DFT results

| Formula | Space group | Case | expt. | Theory | Remark | Result |
|---|---|---|---|---|---|---|
| CoRhMo<sub>2</sub> | #47 | - | - | PBEsol | - | near-Fermi-level density of states (DOS, window half-width ≈ 0.4 eV) 0.764 states/eV per atom; polycrystalline shear modulus in the Voigt-Reuss-Hill approximation 134.4 GPa; Hill-averaged Young's modulus 349.2 GPa; Poisson's ratio from the Hill-averaged bulk and shear moduli 0.299; longitudinal wave speed c<sub>L</sub> in a polycrystal 6.546 km/s; speed of sound (shear waves, polycrystal) 3.506 km/s |
| TlPS3 | Immm | (110) surface, 15.4 Å film | - | PBEsol | - | CBM depth below vacuum 4.1 eV |
| CaP<sub>2</sub> | #11 | - | - | vdW-DF2 | - | V/N 22 Å³ per atom |
| PbCsBr<sub>3</sub> (100) | #63 | 8.9 Å thin film | PbCsBr3 (Pnma): ionisation energy = 5.91 eV (film, UPS) | LDA | - | ionisation energy 5.8 eV |
| Zn<sub>5</sub>Rh<sub>6</sub>B (001) | #71 | 12.2 Å thin film | - | r2SCAN | - | electron work function 4.7 eV |
| ordered Hf<sub>0.5</sub>Zr<sub>0.5</sub>Ta<sub>2</sub> | #216 | neutral tantalum-site vacancy (VTa), 24-atom cell, chemical potentials of the pure elements | - | MACE-MPA-0 (machine-learned potential) | - | defect formation enthalpy ΔH<sub>f</sub> 2.0 eV |
| HgCs<sub>2</sub>Br (001) | #63 | 7.7 Å thin film | - | PBEsol | doubtful | near-Fermi-level density of states (DOS, window half-width ≈ 0.2 eV) 0.384 states/eV per atom |
| SrPd2Si2 | I4/mmm | - | - | r²SCAN-L | doubtful: it includes the strain energy of another functional's geometry | formation energy -0.7 eV atom⁻¹ |
| ScAuSnS2Se | Cmcm | - | - | PBEsol | - | hole effective mass (harmonic mean over directions) 0.318 m₀ |
| Ti11PbAu4 | Cc | middle pair | - | r2SCAN | - | near-Fermi-level density of states (DOS, window half-width ≈ 0.4 eV) 1.035 states/eV per atom |
| CdSrCs<sub>2</sub>Cl<sub>6</sub> | #225 | - | - | r2SCAN | - | cell length a 10.91 Å |
| LiNbIrAl | F-43m | neutral Li-on-Ir antisite, 32-atom cell, from the pure elements | - | HSE06 | doubtful: it includes the strain energy of another functional's geometry | defect formation enthalpy ΔH<sub>f</sub> 6.1 eV |
| Zr<sub>6</sub>SiSb<sub>2</sub> (10-10) | #189 | 19.5 Å thin film | - | vdW-DF2 | - | electron work function 3.4 eV |
| Pd<sub>5</sub>La<sub>2</sub>Ge<sub>2</sub> | #123 | neutral germanium on the palladium site (GePd) (14-fold site), supercell of 36 atoms | - | r2SCAN | - | average outward displacement of the defect's nearest neighbors 0.008 Å; largest displacement of a host atom 0.085 Å |
| NiIr<sub>2</sub>Zr | #123 | hafnium substituting for zirconium (HfZr), doped with 25% hafnium | - | MS1 | - | near-Fermi-level density of states (DOS, window half-width ≈ 0.4 eV) 0.711 states/eV per atom |
| MoHf<sub>5</sub>N<sub>6</sub> | #189 | - | - | rev-vdW-DF2 | - | calculated band-gap energy 0.0 eV |
| VMo<sub>3</sub>Se<sub>4</sub>Te<sub>4</sub> | #1 | - | - | optPBE-vdW | - | near-Fermi-level density of states (DOS, window half-width ≈ 0.4 eV) 0.471 states/eV per atom; largest atomic spin magnetic moment 0.001 μ_B |
| AgRhTi<sub>4</sub> (110) | #123 | 4.2 Å thin film | - | HISS | - | calculated band-gap energy 0.0 eV |
| NbTi<sub>2</sub>C<sub>2</sub>N | #107 | - | - | vdW-DF3-opt2 | doubtful: it includes the strain energy of another functional's geometry | formation energy -1.2 eV atom⁻¹ |
| Ca4MgAu | F-43m | In substituting for Mg, 1 in 4 | - | BEEF-vdW | doubtful: it includes the strain energy of another functional's geometry | substitutional energy -0.7 eV |
| In<sub>4</sub>ScY<sub>3</sub> (110) | #123 | 7.7 Å thin film | - | AM05 | - | electron work function 3.3 eV |
| CdCs<sub>3</sub>Cl<sub>5</sub> | #140 | indium substituting for cadmium (InCd), 1 of 4 replaced | - | r2SCAN | - | cell length a 9.206 Å; c-axis lattice parameter 15.50 Å; doped-site bond distance d<sub>avg</sub>, averaged over the 4 nearest neighbours 2.587 Å; relative change in volume per atom 0.893 % |
| TaVC<sub>2</sub> (100) | #12 | 12.9 Å thin film | - | vdW-DF | - | electron work function 3.8 eV |
| Li2CuAsS4 | I-42m | Ni substituting for Li, 1 in 8 | - | r²SCAN+rVV10 | - | net spin magnetic moment per cell 1 μ_B; largest atomic spin magnetic moment 0.803 μ_B |